Simulation summary

Compound	Case	Functional	Remark	Result
clean (110) facet of W	reaction Mo(cht)(CO)3 → Mo(cht)(CO)2* + CO* (Mo(cht)(CO)3 = tricarbonyl(cycloheptatriene)molybdenum) at a full inhibitor layer of aniline (bound by aniline → C6H6N* + ½ H2; 2.7 per nm²), lateral cell area: 1.48 nm²	rev-vdW-DF2//r2SCAN+rVV10	not checked against measurements; from a constrained structure, not a true saddle	E_TS − E(separated reactants) -0.41 eV; transition-state destabilization by the inhibitor (positive if raised), inhibited minus uninhibited surface at their respective best sites 4.81 eV
0.25 ML O(hcp)/Ru(0001) in the (2×2) phase	reaction Ru(EtCp)2 → C14H17Ru* + H* (by C-H scission, on the surface's metal atoms; Ru(EtCp)2 = bis(ethylcyclopentadienyl)ruthenium) at a full inhibitor layer of aniline (bound by aniline → C6H6N* + ½ H2; 4.0 per nm²), less one molecule per cell,, lateral cell area: 1.76 nm²	optB88-vdW//r2SCAN+rVV10	not checked against measurements	E_TS − E(separated reactants) 0.19 eV; reaction barrier from the adsorbed state 1.26 eV; transition-state destabilization by the inhibitor (positive if raised), inhibited minus uninhibited surface at their respective best sites 1.13 eV; energy change of reaction from isolated reactants to adsorbed products 0.03 eV